Computed values

With r2SCAN+rVV10, we obtain for a potassium hydrogen oxalate(010) slab in P2$_{1}$/c (outermost layer KO, subsurface O) a tensile surface stress averaged over directions of 0.2 N/m. Calculations on a FeNi$_{5}$(131) slab in Cmmm (outermost layer FeNi$_{5}$, subsurface FeNi$_{5}$) with DFT (r2SCAN) yield a tensile surface stress averaged over directions of 2.3 N/m. Calculations on a Sc$_{4}$Pt$_{3}$Zn(0001) slab in R$\bar{3}$m (outermost layer half a plane of Zn, subsurface Sc) with DFT (r2SCAN) yield a tensile surface stress averaged over directions of 2.3 N/m. Calculations on a hcp cobalt(0001) slab in P6$_{3}$/mmc (outermost layer Co, subsurface Co) with DFT (r2SCAN) yield a tensile surface stress averaged over directions of 1.9 N/m.